Computed values

Ni2RuMgC (#123) by AM05 -> mean density of states in a window of roughly ±0.2 eV centred on EF 0.323 states/eV per atom
Sc5Sb4Se (#87) by WC -> mean density of states in a window of roughly ±0.2 eV centred on EF 0.281 states/eV per atom
Sb2Ga2Se3Te3 (#10) by rev-vdW-DF2 -> mean density of states in a window of roughly ±0.2 eV centred on EF 0.357 states/eV per atom
NiIrSi4 (#166) by DFT (PBEsol) -> mean density of states in a window of roughly ±0.2 eV centred on EF 0.224 states/eV per atom
Ga3Ag2Sr (#191) by TPSS -> mean density of states in a window of roughly ±0.2 eV centred on EF 0.288 states/eV per atom
θ-CuAl2 by r2SCAN+D3(BJ) -> mean density of states in a window of roughly ±0.2 eV centred on EF 0.316 states/eV per atom
Hf2W7 (P-3m1), -1% biaxial strain in the (0001) plane by MVS -> mean density of states in a window of roughly ±0.2 eV centred on EF 0.749 states/eV per atom
Al5NiCo4 (#123) by hybrid DFT (HSE06) -> mean density of states in a window of roughly ±0.2 eV centred on EF 0.166 states/eV per atom
AlCu2W (#123) by hybrid DFT (HSE06) -> mean density of states in a window of roughly ±0.2 eV centred on EF 0.190 states/eV per atom, ⟨vF⟩ 8.659 10⁵ m/s, polycrystalline shear modulus in the Voigt-Reuss-Hill approximation 92.42 GPa, modulus of elasticity (Hill average) 237.3 GPa, c11 315.9 GPa, c12 119.5 GPa
Ba2IrPtSe6 (Fm-3m), at 2 GPa by DFT-LDA -> mean density of states in a window of roughly ±0.2 eV centred on EF 1.083 states/eV per atom
Au2SiSTe2 (#107) by OFR2 (remark: doubtful) -> mean density of states in a window of roughly ±0.2 eV centred on EF 0.448 states/eV per atom
Sn2VS3Te2Se (#8), on the lattice of TaSn2S3Te2Se by DFT-LDA (remark: doubtful) -> mean density of states in a window of roughly ±0.2 eV centred on EF 0.552 states/eV per atom
Rh3Nb (#194) by hybrid DFT (HSE06) -> mean density of states in a window of roughly ±0.2 eV centred on EF 0.492 states/eV per atom
Ga2NiHf6 (#189) by mBEEF -> mean density of states in a window of roughly ±0.2 eV centred on EF 1.015 states/eV per atom
Mg2LaRh (Cmcm) by OFR2 -> mean density of states in a window of roughly ±0.2 eV centred on EF 0.637 states/eV per atom
Al3Cu2 (#164), +2.4% uniaxial strain along [1-100] by HSE12 -> mean density of states in a window of roughly ±0.2 eV centred on EF 0.179 states/eV per atom